Computed values

When CO(ads) on bare monoclinic-phase HfO$_2$(001) (molecular adsorbate, areal density 0.95 nm⁻²) is calculated with r2SCAN+rVV10 (remark: the surface is metastable, as it has a lower form; a bond of the surface opens), the binding energy to the surface (negative if bound) is -1.43 eV.
When SiH2Cl2 adsorbed on Mo(110), with half a layer of O in threefold hollows (2×1) (coverage 0.89 per nm², intact) is calculated with rev-vdW-DF2 (remark: not checked against measurements; at best metastable, as a reacted form is lower in r2SCAN+rVV10), the binding energy to the surface (negative if bound) is -0.46 eV.
When benzotriazole adsorbed on bare α-Al2O3(0001) (molecular adsorbate, areal density 0.73 nm⁻²) is calculated with RPBE-D3//r2SCAN+rVV10, the binding energy to the surface (negative if bound) is -1.88 eV.
We ran RPBE-D3//r2SCAN+rVV10 on HBr/α-cristobalite SiO$_2$(101) with 4.9 F nm⁻² (molecular adsorbate, areal density 0.61 nm⁻²) (remark: not checked against measurements) and found that its binding energy to the surface (negative if bound) is -0.22 eV.
When hexafluoroacetylacetone (enol) adsorbed on Si(100)-(2×1), with one Cl on each dimer atom (coverage 0.85 per nm², intact) is calculated with RPBE-D3//r2SCAN+rVV10 (remark: not checked against measurements), the binding energy to the surface (negative if bound) is -0.29 eV.
When the HCl/Ge(100) adsorption system, bare p(2×2) substrate with buckled dimers (molecular adsorbate, areal density 0.78 nm⁻²) is calculated with rev-vdW-DF2//r2SCAN+rVV10 (remark: the same calculation in r2SCAN+rVV10 missed its lab check; at best metastable, as a reacted form is lower in r2SCAN+rVV10), the binding energy to the surface (negative if bound) is -0.33 eV.
We ran RPBE-D3//r2SCAN+rVV10 on AlMe2Cl adsorbed on bare β-Si3N4(0001) (molecular adsorbate, areal density 0.67 nm⁻²) (remark: not checked against measurements; counts from the monomer, though the vapour can be largely dimers; the surface is metastable, as it has a lower form; at best metastable, as a reacted form is lower in r2SCAN+rVV10) and found that its binding energy to the surface (negative if bound) is -3.54 eV.
We ran r2SCAN+rVV10//rev-vdW-DF2 on cyclo[C(CHCH$_3$)CHCHCHCH]* on Ir(111) (remark: the same calculation in rev-vdW-DF2 missed its lab check) and found that its ΔE$_{ads}$ (negative for stable adsorption) is -4.26 eV and its formation energy referenced to gas-phase CH$_4$ and H$_2$ is 5.09 eV.
When SiH2(NEt2)2 adsorbed on hydroxylated anatase TiO2(001), with 4.7 terminal OH per nm² (coverage 0.39 per nm², intact) is calculated with r2SCAN+rVV10 (remark: not checked against measurements; the real surface's reconstruction is left out; at best metastable, as a reacted form is lower in r2SCAN+rVV10), the binding energy to the surface (negative if bound) is -0.84 eV.
When Si$_2$Cl$_6$(ads) on bare monoclinic-phase ZrO$_2$($\bar{1}$11) (molecular adsorbate, areal density 0.75 nm⁻²) is calculated with RPBE-D3//r2SCAN+rVV10 (remark: not checked against measurements; at best metastable, as a reacted form is lower in r2SCAN+rVV10), the binding energy to the surface (negative if bound) is -1.31 eV.
When Ru(C6H6)(chd) adsorbed on Ru(0001) precovered with 3.8 NH per nm² (1.59 nm² cell, chd: 1,3-cyclohexadiene) is calculated with RPBE//rev-vdW-DF2 (remark: the same calculation in rev-vdW-DF2 missed its lab check on clean surfaces), the ΔE$_{ads}$ (negative for stable adsorption) is 0.91 eV and the shift in adsorption energy vs. the clean surface (positive if weaker) is 0.71 eV.
When atomic O adsorbed on bare zinc-blende ZnS(110) (coverage of 0.82 nm⁻²) is calculated with r2SCAN+rVV10 (remark: this method missed its lab check; a bond of the surface opens), the binding energy to the surface (negative if bound) is -3.00 eV and the adsorption energy relative to ½ O$_2$ is -0.17 eV.
We ran vdW-DF2 on Co(acac)2 adsorbed on the clean Cu(111) surface (molecular adsorbate, areal density 0.67 nm⁻²) (remark: the same calculation in r2SCAN+rVV10 missed its lab check) and found that its binding energy to the surface (negative if bound) is -1.32 eV.
When AlCl2I adsorbed on Al/Rh-terminated RhAl(110) is calculated with rev-vdW-DF2 (remark: this method missed its lab check; a pose with a barely broken bond is lower; some starts fell apart, so it may be short-lived), the ΔE$_{ads}$ (negative for stable adsorption) is -2.41 eV and the ΔE$_{form}$ (ref. Al(s), HCl(g), HI(g), H$_2$(g)) is -5.31 eV.
When SiH$_3$ precursor or reactant on an unpassivated cubic TaN (100) surface, distorted (molecular adsorbate, areal density 0.65 nm⁻²) is calculated with r2SCAN+rVV10 (remark: this method missed its lab check; the thin slab distorts; the surface is metastable, as it has a lower form; at best metastable, as a reacted form is lower in r2SCAN+rVV10), the binding energy to the surface (negative if bound) is -2.97 eV.
When Al(C$_2$H$_5$)$_2$(acac)* on Al–Ni-terminated NiAl(110) (acac: acetylacetonate) is calculated with rev-vdW-DF2 (remark: this method missed its lab check), the ΔE$_{ads}$ (negative for stable adsorption) is -1.07 eV and the ΔE$_{form}$ (ref. Al(s), CH$_4$(g), H$_2$O(g), H$_2$(g)) is 5.17 eV.
We ran optB88-vdW//rev-vdW-DF2 on cyclo[C(CH$_2$CH$_3$)CH$_2$CH$_2$CH$_2$CH]* on Co(0001) (remark: the same calculation in rev-vdW-DF2 missed its lab check) and found that its ΔE$_{ads}$ (negative for stable adsorption) is -1.07 eV and its formation energy referenced to gas-phase CH$_4$ and H$_2$ is 4.81 eV.
When C2H6 adsorbed on Al/Sc-terminated Al3Sc(111) is calculated with rev-vdW-DF2 (remark: this method missed its lab check), the ΔE$_{ads}$ (negative for stable adsorption) is -0.30 eV and the formation energy referenced to gas-phase CH$_4$ and H$_2$ is 0.41 eV.
We ran RPBE//rev-vdW-DF2 on NO on Si-terminated tetragonal WSi$_2$(112) (remark: the same calculation in rev-vdW-DF2 missed its lab check; the surface itself rearranges) and found that its ΔE$_{ads}$ (negative for stable adsorption) is -1.87 eV and its formation energy w.r.t. NH$_3$(g) + H$_2$O(g) + H$_2$(g) is 2.23 eV.
We ran RPA+rSE@PBEsol//r2SCAN+rVV10 on H$_2$S* on hexagonal La$_2$O$_3$(0001) hydroxylated to 10.0 OH per nm² (molecular adsorbate, areal density 0.83 nm⁻²) (remark: not checked against measurements; one of several forms of this termination; the surface is metastable, as it has a lower form; at best metastable, as a reacted form is lower in r2SCAN+rVV10) and found that its binding energy to the surface (negative if bound) is -0.49 eV.
When the Cl adatom on Si-terminated tetragonal MoSi$_2$(112) at an initial N coverage of 9.7 nm⁻² (supercell area of 1.24 nm²) is calculated with RPBE//rev-vdW-DF2 (remark: the same calculation in rev-vdW-DF2 missed its lab check on clean surfaces; the surface itself rearranges; the layer has a lower arrangement that the search missed; may include a further rebuilding of the surface), the ΔE$_{ads}$ (negative for stable adsorption) is -3.56 eV and the shift in adsorption energy vs. the clean surface (positive if weaker) is -0.11 eV.
We ran rev-vdW-DF2 on Al(CH3)3 adsorbed on Rh(111) precovered with 7.0 CH3 per nm² (1.01 nm² cell) (remark: this method missed its lab check on clean surfaces) and found that its ΔE$_{ads}$ (negative for stable adsorption) is -0.48 eV.
We ran rev-vdW-DF2//r2SCAN+rVV10 on HfCp2Me2 adsorbed on 4H-SiC(0001), with one OH on each top Si atom (coverage 1.02 per nm², intact) (remark: not checked against measurements; an idealized termination) and found that its binding energy to the surface (negative if bound) is -0.53 eV.
When atomic H adsorbed on bare NiSi(010), in the setting Pnma, whose b is the shortest axis (coverage of 0.89 nm⁻²) is calculated with RPA@PBEsol//r2SCAN+rVV10 (remark: not checked against measurements; the thin slab distorts; the surface is metastable, as it has a lower form), the binding energy to the surface (negative if bound) is -2.89 eV.
We ran rev-vdW-DF2//r2SCAN+rVV10 on Zr(NEtMe)4 adsorbed on bare β-Ga2O3(010) (molecular adsorbate, areal density 0.49 nm⁻²) (remark: not checked against measurements; partly dissociated, with a bond stretched by over 18%; the surface is metastable, as it has a lower form; a bond of the surface opens) and found that its binding energy to the surface (negative if bound) is -4.92 eV.